Calculated properties

At the DFT-r2SCAN level, orthorhombic RuIrO4 in No. 65 (-1.5% (100) biaxial strain) shows a distance from ruthenium to the furthest atom in its first coordination sphere of 1.959 Å and a lattice strain Δd/d_0 of the (100) planes of 0.868 %.

At the DFT-PBEsol level, orthorhombic Mn4Fe4CO in No. 47 shows an enthalpy of formation of -0.02 eV per atom.

At the HSE06@PBE level, In5S5Cl in P21/m (+2.25% biaxial strain in the (001) plane, other dimensions held) shows a calculated E_g (direct) of 2.087 eV.

According to DFT-r2SCAN, HfCrC2 in P4/mmm (remark: not the ground state) has a D(E) averaged from about 0.2 eV below to about 0.2 eV above E_F of 0.533 states/eV per atom, an average v_F of 2.485 10⁵ m/s, a spin polarization near the Fermi level of 83.43 %, an isotropic shear modulus μ (Hill approximation) of 119.2 GPa, a modulus of elasticity (Hill average) of 304.8 GPa and a C11 of 462.0 GPa.

According to DFT-PBE, tetragonal Ba2CoSi2O7 has a net magnetization of 0.25 μB/atom.

At the PBE+D3(BJ) level, trigonal ZnS in No. 156 shows a theoretical density of 3.119 g/cm3, a ⟨d_NN⟩ of 2.229 Å, a cell length a of 3.857 Å, a unit cell dimension c of 4.026 Å and a closest interatomic contact involving zinc of 2.229 Å. In the lab, ZnS (α, wurtzite, P63mc) shows a density of 4.08 g/cm³.

According to PBE+U, Gd2RhCuZn2 in Pnma has a V/N of 19.5 A^3/atom.

At the PBE+D3(BJ) level, rhombohedral Mg4TlSb in No. 166 (remark: doubtful: it includes the strain energy of another functional's geometry) shows an enthalpy of formation of -0.12 eV per atom.

According to DFT-PBE, layered hexagonal AlN (initial structure: P63/mmc) has an average high-frequency dielectric constant of 4.664, a directionally averaged long-wavelength refractive index of 2.160 and a Δn (n_e − n_o) of 0.113. In experiments on AlN (P63mc), the electronic permittivity is 4.6. In experiments on AlN (wurtzite, P63mc), the refractive index is 2.15 (300 K, infrared).

According to DFT-r2SCAN, ZrHfN2 in R-3m has a calculated band gap E_g of 0.00 eV.

According to DFT-r2SCAN, Ba2ZrSnO6 in P4/mmm (remark: doubtful: it includes the strain energy of another functional's geometry) has an enthalpy of formation of -3.08 eV per atom.

According to DFT-PBEsol, a two-dimensional (2D) nanosheet of HfZrS4 (uniaxially strained by +2.4% along a shortest lattice vector, transverse dimensions unchanged) has a ⟨d_NN⟩ of 2.534 Å, a distance between the outermost atomic planes of 2.858 Å, a minimum first-shell coordination distance d_min of Hf of 2.522 Å and a distance from hafnium to the furthest atom in its first coordination sphere of 2.545 Å.